Computed values

1. ZnPtGe (space group P4/nmm): DFT (r2SCAN) mean Bader charge (Pt) -0.94 e, mean Bader charge (Zn) 0.38 e, mean Bader charge (Ge) 0.57 e
2. silver polonide (space group P21/c): DFT (r2SCAN) nearest neighbours (Ag–Ag) 2.87 Å, nearest neighbours (Ag–Po) 2.97 Å
3. Cd3Cu2Cl8 (space group C2/m): r2SCAN+rVV10 mean Bader charge (Cu) 0.63 e, mean Bader charge (Cd) 1.21 e, mean Bader charge (Cl) -0.61 e
4. Ni9Hf2Te (space group P4/mmm): DFT (r2SCAN) formation energy -0.29 eV/atom